r²SCAN+rVV10 on rescaled r²SCAN geometries predicts that argon trapped by the titanium vacancy in TiSi2 (Cmcm) (remark: not checked against measurements; the lowest interstitial has a host atom off its site, which may take a high barrier to reach; the small cell strains the interstitial, raising its energy) has a log10 of the vacancies per host atom needed to trap half of the Ar (100 °C) of -57.8, a log10 of the vacancies per host atom needed to trap half of the Ar (400 °C) of -32.0 and a log10 of the vacancies per host atom needed to trap half of the Ar (800 °C) of -20.0.